Computed values

According to DFT (PBEsol), w-ZnO:Mg with Mg at 50% of cation sites (stress-free, one Zn24Mg24O48 SQS, homogeneous ferroelectric reversal along the path through the layered-hexagonal nonpolar reference) (remark: not checked against measurements) has a polarisation switching barrier of 35.4 meV per formula unit and a total energy change on polarization reversal with the dopant configuration frozen of 0.0 meV per formula unit.
According to DFT (r2SCAN), cleavage fracture on a (110) plane decorated with S_Mo substitutional defects in molybdenum [Im-3m] (1 S per 4 primitive in-plane unit cells (planar density 3.56 × 10¹⁴ cm⁻²), electrically neutral cell, fracture plane between layers initially 2.23 Å apart) has an unrelaxed E_sep (opening δ = 0.25 Å) of 0.309 J m-2, an unrelaxed E_sep (opening δ = 0.45 Å) of 0.838 J m-2, an unrelaxed E_sep (opening δ = 0.6 Å) of 1.290 J m-2, an unrelaxed E_sep (opening δ = 0.65 Å) of 1.443 J m-2, an unrelaxed E_sep (opening δ = 0.9 Å) of 2.177 J m-2 and an unrelaxed E_sep (opening δ = 1.4 Å) of 3.329 J m-2.
According to ωB97M-V//ωB97X-D3(BJ), gaseous Ti(NMe2)4 (name: tetrakis(dimethylamido)titanium (TDMAT)) has a change in cation energy upon geometry optimization from the neutral structure of -0.73 eV.
At the r2SCAN-D4//PBE0-D3(BJ) level, the gas-phase reaction Zr(NH2)(NMe2)3 → Zr(NH2)(NMe2)2 + NMe2 (remark: not checked against measurements) shows a bond dissociation energy at 298 K (as an enthalpy) of 335.0 kJ mol⁻¹.
At the rev-vdW-DF2//r2SCAN+rVV10 level, the reaction Mo(MeCp)(CO)2(NO) → Mo(MeCp)(CO)(NO)* + CO* (Mo(MeCp)(CO)2(NO) = dicarbonyl(methylcyclopentadienyl)(nitrosyl)molybdenum) on bare Ru(0001) slab (slab cell with a surface area of 1.01 nm²) (remark: not checked against measurements) shows an energy of the adsorbed products relative to the separated reactants, with surface annealing of -4.68 eV.
At the DFT (r2SCAN) level, an O atom (bonded to 2 Ga and 1 Zn; 2.99 Å from the defect) at an O vacancy (charge 0; the missing O was bonded to 1 In, 2 Ga and 1 Zn; nearest metals Ga at 1.5 Å, Zn at 1.7 Å, Ga at 2.4 Å, In at 2.5 Å and In at 3.5 Å) in a-InGaZnO4 (cooling rate 270 K/ps) (remark: such values missed their lab check; a learned potential made the glass; the sign means little, as η is near 1) shows a ¹⁷O QCC (C_Q) of 5.38 MHz and an electric field gradient asymmetry parameter of 0.90.
At the PBE0-D3(BJ)//ωB97X-D3(BJ) level, the gas-phase dissociative ionization e⁻ + Ir(C5Me5)(CO)2 → Ir(CO)2⁺ + C5Me5 + 2 e⁻ (remark: not checked against measurements; a ground state's spin is unsure) shows a thermochemical reaction threshold ΔE(0 K) of 12.60 eV.
At the r2SCAN molecular dynamics level, the recoil ejection of SiCl from the surface of H-passivated Si(100)-2×1 (one H on every dimer atom) after H-to-Cl exchange at an areal density of 3.4 nm⁻² (single 10.13 eV recoil event, entire SiCl fragment knocked perpendicularly away from the surface, initially held by 3 Si–Si bonds with its Si atom 1.96 Å lower than the highest atom, lateral cell area 1.18 nm², 0 K) shows a maximum restoring force on SiCl of 4.95 eV/Å, an increase in SiCl height at maximum force F_max of 1.18 Å, an emission angle θ with respect to the surface normal as the SiCl comes clear of 22 degrees, a lateral KE of the ejected SiCl as it comes clear of 0.13 eV, a kinetic energy of SiCl in its center-of-mass frame as it clears the surface of 0.30 eV and a slab kinetic energy as SiCl clears the surface of 1.14 eV.